Computed values

When Hg6SeS2Te3 (P31m, no. 157) is calculated with Stillinger-Weber (force field) (remark: without LO-TO splitting), the highest optical phonon frequency at Γ is 325 cm^-1.